Computed values

Within r2SCAN, an O atom (bonded to 2 In and 1 Zn at 1.88 to 2.09 Å) in amorphous InGaZnO4 (cooled at 3 K/ps) (defect-free, quenched sample 8) (remark: such values missed their lab check; a learned potential made the glass) is found to have a ¹⁷O C_Q of 5.16 MHz and an EFG asymmetry parameter η of 0.52.